First-principles data

DFT-r2SCAN gives Rh₂AgZn₃ in P4/mmm, tetragonal a mean Bader charge (Rh) of -0.53 e, a mean Bader charge (Ag) of -0.19 e and a mean Bader charge (Zn) of 0.42 e.
r2SCAN+rVV10 predicts that 2H-niobium(IV) sulfide has a mean Bader charge (Nb) of 1.73 e and a mean Bader charge (S) of -0.87 e.
DFT-r2SCAN gives Lu₃Ru₂Cu in P4/mmm, tetragonal a mean Bader charge (Lu) of 1.43 e, a mean Bader charge (Ru) of -1.59 e and a mean Bader charge (Cu) of -1.11 e.
DFT-r2SCAN gives Hf₂ZrGaN in Cmcm, orthorhombic a mean Bader charge (Hf) of 1.25 e, a mean Bader charge (Zr) of 1.23 e, a mean Bader charge (Ga) of -1.73 e and a mean Bader charge (N) of -2.00 e.
DFT-r2SCAN gives Li₁₀AuN₃ in P6̄m2, hexagonal a mean Bader charge (Li) of 0.85 e, a mean Bader charge (Au) of -1.22 e and a mean Bader charge (N) of -2.44 e.
DFT-r2SCAN gives Y₃AuC in Pnma, orthorhombic a mean Bader charge (Y) of 1.65 e, a mean Bader charge (Au) of -2.57 e and a mean Bader charge (C) of -2.38 e.
r2SCAN+rVV10 predicts that GdPoCl in P4/nmm, tetragonal has a mean Bader charge (Gd) of 1.82 e, a mean Bader charge (Po) of -1.03 e and a mean Bader charge (Cl) of -0.79 e.
r2SCAN+rVV10 predicts that TlGa₄I₅ in Immm, orthorhombic has a mean Bader charge (Tl) of 0.56 e, a mean Bader charge (Ga) of 0.55 e and a mean Bader charge (I) of -0.56 e.
r2SCAN+U gives Na₂TiO₂F in C2/m, monoclinic a mean Bader charge (Na) of 0.87 e, a mean Bader charge (Ti) of 2.00 e, a mean Bader charge (O) of -1.43 e and a mean Bader charge (F) of -0.89 e.
DFT-r2SCAN predicts that LaPd₂SnSb in P4/nmm, tetragonal has a mean Bader charge (La) of 1.60 e, a mean Bader charge (Pd) of -0.80 e, a mean Bader charge (Sn) of 0.18 e and a mean Bader charge (Sb) of -0.19 e.
r2SCAN+rVV10 gives RuOI₂ in Immm, orthorhombic a mean Bader charge (Ru) of 1.15 e, a mean Bader charge (O) of -0.89 e and a mean Bader charge (I) of -0.13 e.
DFT-r2SCAN gives Sr₃Ni₄Sb₄ in I4̄3m, cubic a mean Bader charge (Sr) of 1.35 e, a mean Bader charge (Ni) of -0.24 e and a mean Bader charge (Sb) of -0.77 e.